Computed values

Calculations on Li₂LaBiSe₂S₂ (space group P2/m) with r2SCAN (remark: doubtful: the cell and its end members may not have kept one structure) yield an enthalpy of mixing ΔH_mix from the P2/m end members Li₂LaBiSe₄ and Li₂LaBiS₄ of 20.08 meV/atom.